Calculated properties

We ran LAK on HfTiZr2O8 (hafnium titanium zirconium oxide) (No. 2) (remark: doubtful) and found that its average electron effective mass is 1.24 mₑ.
When Bi2 Sb2 Se1 Te5 (No. 8) is calculated with DFT (r2SCAN), the average electron effective mass is 0.15 mₑ.
We ran optB88-vdW on PbCd4Se5 (lead cadmium selenide) (No. 44) and found that its average electron effective mass is 0.72 mₑ.
We ran WC on Cl1 I3 K4 (No. 229) and found that its average electron effective mass is 0.31 mₑ.